Calculated properties

* [Cu(NH$_3$)$_2$(H$_2$O)$_4$]³⁺ complex in water, octahedral structure, 2S + 1 = 3: B3LYP-D4/C-PCM with no outer waters bond distance d(O–H) for the H with the most positive atomic charge 0.976 Å, zero-point energy correction 474.4 kJ mol⁻¹, Cu coordination number 6